We ran HSE06 at r²SCAN's lattice on B on Si's site next to Be on Si's site in 4H-SiC (P63mc) (4H polytype, charge -1, C1 symmetry, local vibrational mode: the highest of 3, mainly a stretch of C-B) (remark: may lie within the host's longitudinal optical band) and found that its harmonic wavenumber ν̃ is 1020 cm⁻¹. When Ni(CO)4 adsorbed on Al/Ni-terminated NiAl(110) is calculated with detailed balance with unit sticking on r²SCAN+rVV10//rev-vdW-DF2 (remark: the same calculation in rev-vdW-DF2 missed its lab check on binding energies), the desorption rate constant at 200 °C, log10(k/s⁻¹) is -4.8, the desorption rate constant at 300 °C, log10(k/s⁻¹) is -1.0 and the desorption rate constant at 400 °C, log10(k/s⁻¹) is 1.6. We ran r²SCAN on osmium diffusing interstitially in TiC (Fm-3m) and found that its Bader charge of Os in the lowest-energy configuration is -0.48 e, its Os magnetic moment in the lowest-energy configuration is 0 μ_B, its defect relaxation volume in the ground state is 22.4 Å^3, its shortest Os-C distance in the lowest-energy state is 2.18 Å and its shortest Os-Ti distance in the lowest-energy state is 2.25 Å. We ran G0W0@ωB97X-D3(BJ)//ωB97X-D3(BJ) on gaseous RuOCl4 (name: tetrachlorooxoruthenium) (remark: not checked against measurements) and found that its ionization energy of occupied level 13, counted from the highest, degenerate levels grouped is 25.8 eV and its ionization energy of occupied level 14, counted from the highest, degenerate levels grouped is 31.2 eV. We ran LAK on r²SCAN geometries on an O atom (bonded to 3 In; 3.81 Å from the defect) at an O vacancy holding one H (charge +1; as H on metal; the missing O was bonded to 4 In; nearest metals In at 2.0 Å, In at 2.2 Å, In at 2.4 Å, In at 2.6 Å and In at 3.3 Å) in a-In-Ga-O (cation ratio In:Ga = 3:1) (remark: such values missed their lab check; a learned potential made the glass) and found that its ¹⁷O quadrupole coupling constant (C_Q) is 4.26 MHz. When Cu_2/m-HfO2(-111) with 2.3 terminal OH/nm² and 2.3 bridging OH/nm² (lowest total energy among the structures sampled, no cluster-surface reaction) is calculated with GGA-PBEsol (remark: the same calculation in r2SCAN+rVV10 missed its lab check), the per-atom dissociation energy of the supported cluster into isolated adatoms is 1.02 eV and the adatom detachment energy (one atom, final state an isolated adatom) is 2.05 eV. We ran one-shot HSE06 on r²SCAN+rVV10 orbitals and geometries on a vacuum-separated Hf0.5Zr0.5O2 (001) slab containing 6 cation planes and constructed from the non-centrosymmetric orthorhombic structure (space group Pca2_1) (polar axis c, Hf and Zr in alternate planes, 1×2 cell, with 2 × (OH⁻ added on the positive face and H⁺ added on the negative face), doped with 1 La for Hf and 1 F for O per 53 Å² cell, dopants in the outermost cation layer at the polarization's positive face) (remark: not checked against measurements) and found that its La incorporation energy from hexagonal La2O3 and HF with monoclinic HfO2 and H2O formed is -2.228 eV per La. When H2O2/NH3 oxidation of the Si-Si bond in SiH(OSiH3)(SiH3)-SiH3, a cluster model of the native oxide on silicon, in water (microsolvated by 3 additional waters, 1 M etchant with its components preassociated, oxidation via a stepwise route) is calculated with ωB97M-V/SMD//B3LYP-D4 (remark: this method missed its lab check; in ωB97M-V/SMD it lies below a neighboring minimum, so is no barrier from that side), the free energy of TS1 (Si–O formation with H transfer) relative to the isolated reactants at 25 °C is 31.5 kJ mol⁻¹. When the reaction Ni(CH2CHCH2)(Cp)* → Ni(CH2CHCH2)* + (Cp)* on Ni/Si-terminated NiSi(111) precovered with 3.5 CH3 per nm² (periodic surface cell of 1.16 square nanometres) is calculated with harmonic transition-state theory on rev-vdW-DF2 (remark: this method missed its lab check on clean surfaces' barriers; the barrier may be far too high, as the path may not begin at the reactant's lowest pose; the layer rearranges into a higher form than its reference, and a lower one may exist; may be too fast, as any rise to the separated fragments isn't counted), the log₁₀ of the reaction probability per gas-surface collision at 300 °C, without blocking by the layer is -2.3. When an N atom (in H3N2; bonded to 2 H and N, and to In of the surface) of the adsorbed product of the step N2H4 → NHNH2* + H* (N2H4 dissociates at a bond to H) on bare InP(110) (coverage 0.68 per nm²) is calculated with r²SCAN ΔSCF on r²SCAN+rVV10 geometries (remark: its lab check passed, but had no case like this; the product may have lower forms), the EB(N 1s) (adsorbate-free surface E_vac = 0, calibrated to one experimental line) is 404.91 eV. When the reaction Zr-O + CH3OH → Zr-OCH3 + H-O of one molecule with one Zr-O bond in a-ZrO2 (one scissile bond of 2.01 Å selected for a low-lying transition state, with 7 O around the target Zr and 2 Zr around the leaving O, whose other bond is at 150° to it) is calculated with r²SCAN on r²SCAN+rVV10 geometries (remark: the same calculation in r2SCAN+rVV10 missed its lab check on reaction energies; a learned potential made the glass; other bonds change too; the search is unsure in glasses with a metal; the molecule falls apart with no barrier; includes a lasting rearrangement of the glass), the ΔE_rxn (vs. free molecule + empty glass, negative = favourable) is 0.34 eV. We ran GGA-PBEsol on substitutional Sb (Au site) at the 1/2⟨110⟩ dislocation of 60° character in Au (Fm-3m) (1/2⟨110⟩(111) slip system, dislocation line along ⟨110⟩, one defect every 8.7 Å along the dislocation) (remark: the same calculation in r2SCAN missed its lab check in other metals) and found that its binding energy to the dislocation (positive = attractive) is 0.35 eV.